Calculated properties

Crystal, System, Functional, Remark, O 1s core-level shift (CLS) from the mean O binding energy in the pristine film [eV]
amorphous InGaZnO4 of low density (5.53 g/cm³), "O atom (neighbours Ga at 2.10 Å (which has 4 O), In at 2.13 Å (5 O), In at 2.13 Å (6 O), In at 2.19 Å (6 O); 3.84 Å from the defect) at interstitial H (charge -1; as H on metal; nearest metals Ga at 1.7 Å, Zn at 1.8 Å, Zn at 2.1 Å, Zn at 3.3 Å and Ga at 3.7 Å)", r2SCAN ΔSCF, "not checked against measurements; a learned potential made the glass; usually not the lowest form at this charge; includes a lasting rearrangement of the glass; without the cell's charged background, about 0.2 eV higher per unit of positive charge", -0.19